First-principles data

r²SCAN run on ordered Sc7Zr0.5Ti0.5 [No. 38] finished: elastic constant (C11) = 117 GPa, elastic constant (C12) = 25.7 GPa, elastic constant (C13) = 28.7 GPa, elastic constant (C22) = 118 GPa, elastic constant (C23) = 41.5 GPa, elastic constant (C33) = 113 GPa
r²SCAN run on SrRuPF [No. 129] finished: elastic constant (C11) = 184 GPa, elastic constant (C12) = 80.7 GPa, elastic constant (C13) = 59.6 GPa, elastic constant (C33) = 112 GPa, elastic constant (C44) = 40.8 GPa, elastic constant (C66) = 87.2 GPa